Compound & Symmetry & Case & Functional & Result & experimental value \\
\hline
Cu3Ni3P4Cl4 & Imm2 & - & r²SCAN+rVV10 & theoretical band gap 0.00 eV & - \\
Mn2Pt3Ni3 & P63/mmc & - & PBE & maximum site-projected spin moment 3.510 μ_B & - \\
YInN2 & Cmmm & - & PBEsol & lowest zone-center optical phonon frequency (negative if imaginary) 103.8 cm-1 & - \\
ordered Ge0.75Si0.25O2 & R-3 & -3% biaxial (10-10) strain at constant perpendicular cell length & PET-MAD-S 1.6 (machine-learned potential) & strain energy 35.40 meV/atom; average of the two in-plane principal stresses (tension taken as positive) -24.61 GPa & - \\
ordered In0.5Ga0.5Te & P3m1 & - & rev-vdW-DF2 & V/N 33.3 Å^3/atom & - \\
MnVNP & Cc & (001)-plane biaxial strain: +1.6% & MACE-MPA-0 (machine-learned potential) & V/N 11.6 Å^3/atom & - \\
SnZrNb2S8 & P3m1 & (0001)-plane biaxial strain: +1.6% & PBE+D3(BJ) & lattice strain Δd/d0 of the (0001) planes -0.752 % & - \\
LuCr5Al7 & Imm2 & - & PBE & ΔHf -0.18 eV atom⁻¹ & - \\
SnGe2SiO8 & P-1 & (001)-plane biaxial strain: +1% & PBEsol & theoretical band gap 1.67 eV & - \\
ScGa2BN4 & Pm & - & HSE06 & theoretical band gap 3.41 eV & - \\
ZnSiN2 & P-6m2 & - & PBE+D3(BJ) & V/N 11.5 Å^3/atom & - \\
4H-ZnS & P63mc & +0.5% biaxial strain in the (0001) plane & HSE06@PBE & theoretical Eg (direct) 3.583 eV & unstrained ZnS (4H, P63mc): band gap 3.85 eV \\